Calculated properties

r²SCAN+rVV10 gives VPtTe4 [P2/m] (+6.75% shear, axes [100] and [010]) a net magnetic moment of 0.29 μB per atom.